Formula, Symmetry, Theory, Atomic volume [Å³/atom]
Si4CH3Br, #143, HSE06+D3, 15.8